DFT results

rhombohedral Y<sub>3</sub>Pt<sub>7</sub>Cu<sub>2</sub> (R-3m) by r2SCAN => mean Bader effective charge Q<sub>B</sub> of Y 1.82 e, mean Bader effective charge Q<sub>B</sub> of Pt -0.81 e, mean Bader effective charge Q<sub>B</sub> of Cu 0.11 e
orthorhombic Sc<sub>2</sub>PtB<sub>6</sub> (Pbam) by r2SCAN => mean Bader effective charge Q<sub>B</sub> of Sc 1.63 e, mean Bader effective charge Q<sub>B</sub> of Pt -0.53 e, mean Bader effective charge Q<sub>B</sub> of B -0.46 e
triclinic CaAu<sub>6</sub>Sn (P-1) by r2SCAN => mean Bader effective charge Q<sub>B</sub> of Ca 1.47 e, mean Bader effective charge Q<sub>B</sub> of Au -0.39 e, mean Bader effective charge Q<sub>B</sub> of Sn 0.87 e
monoclinic Mg<sub>5</sub>Ga<sub>4</sub> (C2/m) by r2SCAN => mean Bader effective charge Q<sub>B</sub> of Mg 1.50 e, mean Bader effective charge Q<sub>B</sub> of Ga -1.87 e
RhAuAl2 (Cm) by r2SCAN => mean Bader effective charge Q<sub>B</sub> of Rh -1.93 e, mean Bader effective charge Q<sub>B</sub> of Au -1.92 e, mean Bader effective charge Q<sub>B</sub> of Al 1.92 e
Sr2Cu3AgSb4 (P-4m2) by r2SCAN => mean Bader effective charge Q<sub>B</sub> of Sr 1.43 e, mean Bader effective charge Q<sub>B</sub> of Cu -0.12 e, mean Bader effective charge Q<sub>B</sub> of Ag -0.23 e, mean Bader effective charge Q<sub>B</sub> of Sb -0.57 e
orthorhombic CsAu<sub>2</sub>AsSe<sub>4</sub> (I222) by r2SCAN+rVV10 => mean Bader effective charge Q<sub>B</sub> of Cs 0.81 e, mean Bader effective charge Q<sub>B</sub> of Au -0.01 e, mean Bader effective charge Q<sub>B</sub> of As 0.64 e, mean Bader effective charge Q<sub>B</sub> of Se -0.35 e
monoclinic LiUSiO<sub>5</sub> (C2/c) by r2SCAN+U => mean Bader effective charge Q<sub>B</sub> of Li 0.91 e, mean Bader effective charge Q<sub>B</sub> of U 2.97 e, mean Bader effective charge Q<sub>B</sub> of Si 3.32 e, mean Bader effective charge Q<sub>B</sub> of O -1.44 e
tetragonal Sc<sub>3</sub>HfIr<sub>4</sub> (I4/mmm) by r2SCAN => mean Bader effective charge Q<sub>B</sub> of Sc 1.64 e, mean Bader effective charge Q<sub>B</sub> of Hf 1.80 e, mean Bader effective charge Q<sub>B</sub> of Ir -1.68 e
monoclinic C<sub>6</sub>H<sub>8</sub>O<sub>3</sub> (P2<sub>1</sub>/c) by r2SCAN+rVV10 => mean Bader effective charge Q<sub>B</sub> of C 0.43 e, mean Bader effective charge Q<sub>B</sub> of H 0.14 e, mean Bader effective charge Q<sub>B</sub> of O -1.24 e
tetragonal ScZr<sub>12</sub>Al<sub>3</sub> (P4/mmm) by r2SCAN => mean Bader effective charge Q<sub>B</sub> of Sc 1.18 e, mean Bader effective charge Q<sub>B</sub> of Zr 0.22 e, mean Bader effective charge Q<sub>B</sub> of Al -1.27 e
triclinic C<sub>2</sub>H<sub>7</sub>CmO<sub>8</sub>S (P-1) by r2SCAN+rVV10 => Bader partial charge averaged over Cm sites 2.31 e, mean Bader effective charge Q<sub>B</sub> of H 0.40 e, mean Bader effective charge Q<sub>B</sub> of C 0.80 e, mean Bader effective charge Q<sub>B</sub> of O -1.35 e, mean Bader effective charge Q<sub>B</sub> of S 4.09 e